{"compound": "CuAu-ordered InGaSb2", "space_group": "P-4m2", "system": "neutral F interstitial, 32-atom cell", "method": "GGA-PBEsol", "remark": "doubtful", "total spin moment per cell [Bohr magnetons]": 0.002, "largest on-site spin moment [Bohr magnetons]": 0.000}
{"compound": "VCoSi", "space_group": "F-43m, cubic", "system": "titanium on the vanadium site (Ti_{V}), dopant: Ti, 25%", "method": "GGA-PBE", "unit-cell parameter a [angstrom]": 5.454, "average distance from the dopant site to its 4 nearest neighbors [angstrom]": 2.411, "relative change in volume per atom [%]": 2.058}
{"compound": "Hf3ZrS8", "space_group": "P2/m, monoclinic", "system": "freestanding sheet, layer number N = 1", "method": "HSE06@PBE", "theoretical smallest direct gap [eV]": 2.121}
{"compound": "YAuZn4(11-20) slab", "space_group": "P6/mmm, hexagonal", "system": "t_film = 8.8 Å", "method": "GGA-PBE", "work function φ [eV]": 3.92}
{"compound": "B20 NiSi(001) slab", "system": "t_film = 6.7 Å", "experiment": "NiSi (Pnma): work function 4.82 eV", "method": "r²SCAN", "work function φ [eV]": 4.68}
{"compound": "ilmenite NiTiO3(0001) slab", "system": "t_film = 9.2 Å", "method": "GGA-PBE", "mean nearest-neighbor separation [angstrom]": 1.871, "z_max − z_min of the slab's atomic positions [angstrom]": 7.810, "smallest interatomic separation [angstrom]": 1.832}
{"compound": "AlNbN2", "space_group": "R-3m", "system": "(11-20) surface, 4.3 Å film", "method": "r²SCAN", "average DOS within approximately ±0.2 eV of the Fermi level [states/eV per atom]": 0.298}
{"compound": "YAgTe2", "space_group": "P-421m", "system": "(100) surface, 6.9 Å film", "method": "GGA-PBEsol", "theoretical energy gap [eV]": 1.33}
{"compound": "SnMoS4", "space_group": "Cm", "system": "sheet, 1 layer", "method": "LDA", "work function φ [eV]": 6.06}
{"compound": "α-Ga4GeO8", "space_group": "C2/m, monoclinic", "method": "GGA-PBE", "theoretical largest spacing between adjacent energy levels near the Fermi level [eV]": 2.044, "theoretical energy gap between occupied and unoccupied states [eV]": 2.044}
{"compound": "TaSnSe4", "space_group": "P-3m1, trigonal", "method": "r²SCAN", "remark": "doubtful", "average DOS within approximately ±0.4 eV of the Fermi level [states/eV per atom]": 0.500}
{"compound": "In2TeSe", "space_group": "P4/mmm, tetragonal", "system": "neutral selenium on the indium site (Se_{In}) (next to 4 Se and 2 Te), 32-atom simulation cell", "method": "GGA-PBEsol", "average DOS within approximately ±0.4 eV of the Fermi level [states/eV per atom]": 0.383}
{"compound": "Zr2HfTiO8", "space_group": "Immm, orthorhombic", "method": "LDA", "atomic volume [Å³ per atom]": 11.8}
{"compound": "NiAs-type TiAs", "system": "chromium on the titanium site (Cr_{Ti}), 1-in-18 doping, with -0.8% equibiaxial strain parallel to (0001)", "method": "r²SCAN", "remark": "doubtful", "total spin moment per cell [Bohr magnetons]": 2.34}
{"compound": "LaTeF(100) slab", "space_group": "P4/nmm, tetragonal", "system": "t_film = 6.4 Å", "method": "SevenNet-0+D3(BJ) (machine-learned potential)", "surface energy σ [J/m^2]": 0.80}
{"compound": "PtSe2", "system": "antimony on the platinum site (Sb_{Pt}) in a sheet, on 1 of 12 sublattice sites", "method": "r²SCAN", "unit-cell parameter a [angstrom]": 3.709, "thickness d from the bottommost to the topmost atom [angstrom]": 2.875, "average distance from the dopant site to its 6 nearest neighbors [angstrom]": 2.727, "relative variation of the area per atom [%]": 0.285}
{"compound": "PbSb2Te4", "space_group": "R-3m", "method": "rev-vdW-DF2", "ΔE_f [eV/atom]": -0.20}
{"compound": "LaIrGe3", "space_group": "I4mm, tetragonal", "system": "silicon on the germanium site (Si_{Ge}) (4-fold site), dopant: Si, 16.7%", "method": "MS2", "average DOS within approximately ±0.4 eV of the Fermi level [states/eV per atom]": 0.306}
{"compound": "In7Bi", "space_group": "P-6m2, hexagonal", "system": "neutral indium vacancy (V_{In}) (site 3 of 3), supercell of 24 atoms, under indium-rich conditions", "method": "GGA-PBEsol", "formation energy [eV]": 0.52}
{"compound": "Na2GeO3", "space_group": "Cmc21, orthorhombic", "system": "antimony on the germanium site (Sb_{Ge}), on 1 of 6 sublattice sites", "method": "revPBE+D3(BJ)", "total spin moment per cell [Bohr magnetons]": 1, "largest on-site spin moment [Bohr magnetons]": 0.178}
{"compound": "Rb3TaO8", "space_group": "I-42m, tetragonal", "method": "HSE06@PBE", "theoretical energy gap [eV]": 5.56}
{"compound": "HfZr2N3", "space_group": "P-3m1", "method": "vdW-DF-cx", "average DOS within approximately ±0.4 eV of the Fermi level [states/eV per atom]": 0.308}
{"compound": "ZrSiC2", "space_group": "P63mc, hexagonal", "method": "GGA-PBE", "atomic volume [Å³ per atom]": 13.4}
{"compound": "SiGe", "space_group": "P-3m1", "system": "As substituting for Ge (site 2 of 3), 1 in 24", "method": "r²SCAN+rVV10", "remark": "doubtful: the moment doesn't fit the electron count, so bands are partly filled on this k-mesh", "total spin moment per cell [Bohr magnetons]": 0.726, "largest on-site spin moment [Bohr magnetons]": 0.026}
{"compound": "Sb4SeTe5(010) slab", "space_group": "C2/m, monoclinic", "system": "t_film = 4.2 Å", "method": "WC", "ionization energy [eV]": 4.84}
{"compound": "SnPtS4", "space_group": "P2/m", "system": "sheet, 2 layers", "method": "r²SCAN", "ionization energy [eV]": 6.39}
{"compound": "InGa2P3(11-20) slab", "space_group": "P3m1, trigonal", "system": "t_film = 5.9 Å", "method": "PBE+D3(BJ)", "remark": "doubtful: it includes the strain energy of another functional's geometry", "surface energy σ [J/m^2]": 0.96}
{"compound": "In2Ga2AlAs5(010) slab", "space_group": "Cm, monoclinic", "system": "t_film = 8.2 Å", "method": "SCAN", "electron affinity χ [eV]": 3.89}
{"compound": "LiBiO3", "space_group": "R-3, rhombohedral", "experiment": "LiBiO3 (Pccn): band gap 1.63 eV", "method": "GGA-PBEsol", "theoretical energy gap [eV]": 1.28}
{"compound": "Sr2SbPSe6", "system": "freestanding sheet", "method": "GGA-PBE", "remark": "doubtful: the cell and its end members may not have kept one structure", "mixing enthalpy ΔH_mix with respect to SrSbSe3 and SrPSe3 in the same 2D structure [meV atom⁻¹]": 9.078}
{"compound": "gamma-InSe", "space_group": "R3m", "system": "Zn substituting for In (site 1 of 2), 1 in 14", "method": "PET-OMAD-S+D3(BJ) (machine-learned potential)", "ΔE_sub [eV]": 0.27}
{"compound": "Cd2HgZnSe4", "space_group": "P1, triclinic", "system": "copper on the mercury site (Cu_{Hg}), on 1 of 4 sublattice sites", "method": "LDA", "remark": "doubtful: it includes the strain energy of another functional's geometry", "ΔE_sub [eV]": 0.94}